Simulation summary

ωB97M-V//ωB97X-D3(BJ) predicts that the gas-phase dissociation AsMe2⁻ → AsMe⁻ + CH3 (remark: not checked against measurements) has a reaction energy for dissociation at 0 K of 2.48 eV.

r2SCAN gives a native oxygen interstitial adjacent to a sulfur-for-oxygen substitution (O_{i}–S_{O}) in m-HfO2 (O site (3 × Hf, 2.04–2.14 Å), q = -2) a Bader atomic charge at a single O site (distance to defect centre: 1.4 Å) of -1.29 e, a Bader atomic charge at a single Hf site (distance to defect centre: 1.9 Å) of 2.55 e, a Bader atomic charge at a single Hf site (distance to defect centre: 2.0 Å) of 2.60 e, a Bader atomic charge at a single O site (distance to defect centre: 2.5 Å) of -1.35 e, a Bader atomic charge at a single Hf site (distance to defect centre: 2.5 Å) of 2.54 e and a Bader atomic charge at a single O site (distance to defect centre: 2.7 Å) of -1.30 e.

rev-vdW-DF2 predicts that Si-terminated NiSi2(111) slab with adsorbed cyclo[CH2CH2CHCHCH] has a net charge of the adsorbed species by Bader analysis of -1.62 e, an adsorption-induced work function change at a coverage of one adsorbate per 1.15 nm² of -0.44 eV and an ω_max of the adsorbate (harmonic) of 2977 cm⁻¹.

HSE06 on r²SCAN geometries predicts that a Ga atom (bonded to 4 O and 1 H; to 5 O without the defect; 1.85 Å from the defect) at an O vacancy holding one H (charge -1; as H on metal; the missing O was bonded to 1 In, 1 Ga and 2 Zn; nearest metals Zn at 1.6 Å, In at 1.6 Å, Zn at 2.1 Å, Zn at 2.4 Å and Ga at 2.9 Å) in amorphous In-Ga-Zn oxide (In:Ga:Zn = 1:1:4) (remark: such values missed their lab check; a learned potential made the glass; it may ionize in a larger cell; metals trap two of the electrons, and in HSE06 such forms are almost never as stable as charge +1) has a ⁷¹Ga C_Q of -19.2 MHz.

r²SCAN-D4//ωB97X-D3(BJ) gives gaseous ZrH (name: zirconium monohydride) (remark: not checked against measurements) a vertical detachment energy of the anion of 0.63 eV.

ωB97X-D3(BJ) predicts that gaseous SiH(NEt2)⁻ (doublet, anion of: (diethylamido)hydridosilicon) (remark: more diffuse functions might bind the anion more) has a distance from the silicon centre to a ligand hydrogen atom of 1.547 Å, a r(Si-N) of 1.802 Å and a hydrogen–silicon–nitrogen angle of 94 °.

optB88-vdW//rev-vdW-DF2 gives CH2CH(a) → CH2(a) + CH(a) at the Al-terminated Al3Ti(110) surface (remark: the same calculation in rev-vdW-DF2 missed its lab check) an E_a from the adsorbed reactant of 0.88 eV.

r2SCAN gives bcc Mo asymmetric Σ27 35.4° (1 -4 1)/(-11 -4 5) grain boundary with interstitial C (67 sites prescreened with a machine-learned potential, this one at rank 3 from the most stable, 0.79 solute atoms per square nanometre) (remark: not checked against measurements) a solute segregation energy with respect to the most stable solute site in bulk Mo (negative for attraction) of -2.38 eV.